Calculated properties

Compound, Space group, Case, Method, Result
nickel orthotellurate, R3, -, r2SCAN+U, orientation-averaged linear expansion coefficient α(300 K) 7.5 ppm/°C; average linear CTE (300–1000 K) 9.1 ppm/°C; mean linear CTE at 300 K (full QHA) 7.7 ppm/°C; Grüneisen parameter γ at 300 K 1.33; rate of pressure rise with temperature at constant volume at 300 K 4.0 MPa/K; zero-point volume expansion 0.78 % of volume
Al2YSi2, P-3m1, -, r2SCAN, mean on-site interatomic force constant (IFC) for Y 100 N/m; mean on-site interatomic force constant (IFC) for Al 116 N/m; mean on-site interatomic force constant (IFC) for Si 155 N/m
Ni2Li3SbO6, C2/m, T/K = 300, r2SCAN+U, heat-carrier mean free path (median) 26 nm; median heat-carrier speed 4.0 km/s; median phonon scattering time for heat-carrying modes 5.1 ps
MgCa2AsP, Cmc2_1, -, r2SCAN, "dω/dP of the highest-frequency phonon 9.2 cm-1/GPa; −∂ln ν/∂ln V for the topmost phonon mode 1.31; lowest mode Grüneisen parameter γi, excluding modes below 50 cm-1 0.3; incompressibility 50 GPa"
Sn4IrLi, I4/mcm, n-type carriers, HSE06 with spin–orbit coupling, maximum power factor divided by relaxation time at 300 K 14 ×10¹⁰ W/(m K² s); maximum power factor divided by relaxation time at 600 K 22 ×10¹⁰ W/(m K² s); maximum power factor divided by relaxation time at 900 K 21 ×10¹⁰ W/(m K² s)
Y11Nb3O24, P1, -, r2SCAN, convex hull distance ΔE_hull 0.0 meV/atom; atomization energy per atom 7.18 eV/atom; calculated density 5.36 g cm⁻³
cesium lithium sulfate, Pnma, n-type carriers, HSE06 with spin–orbit coupling, thermopower at 300 K for a doping level of 1e+18 cm⁻³ -405 μV/K; thermopower at 300 K for a doping level of 1e+19 cm⁻³ -214 μV/K; thermopower at 300 K for a doping level of 1e+20 cm⁻³ -67 μV/K
RhHo2Si3, P6_3/mmc, -, r2SCAN, "Tc (μ* = 0.10, no 4f moments) 0.00 K; Tc (μ* = 0.16, no 4f moments) 0.00 K"
CrYSeO6, P-31c, -, r2SCAN+U, phonon contribution to the Helmholtz free energy (T = 50 K) 77 meV/atom; phonon contribution to the Helmholtz free energy (T = 100 K) 76 meV/atom; phonon contribution to the Helmholtz free energy (T = 200 K) 69 meV/atom; phonon contribution to the Helmholtz free energy (T = 298 K) 56 meV/atom; phonon contribution to the Helmholtz free energy (T = 600 K) -17 meV/atom; phonon contribution to the Helmholtz free energy (T = 1000 K) -168 meV/atom
AlGeP, P3m1, T/K = 300, r2SCAN, wavenumber below which vibrational modes carry 50% of the heat current 73 cm^-1; wavenumber below which vibrational modes carry 90% of the heat current 175 cm^-1
TiBO3, C2/c, -, r2SCAN+U, mean on-site interatomic force constant (IFC) for Ti 270 N/m; mean on-site interatomic force constant (IFC) for B 601 N/m; mean on-site interatomic force constant (IFC) for O 328 N/m
TiSe3, P21/m, -, HSE06 with spin–orbit coupling, undoped Seebeck coefficient along the third-best conducting direction at 300 K -630 μV/K; undoped Seebeck coefficient along the third-best conducting direction at 600 K -338 μV/K; undoped Seebeck coefficient along the third-best conducting direction at 900 K -220 μV/K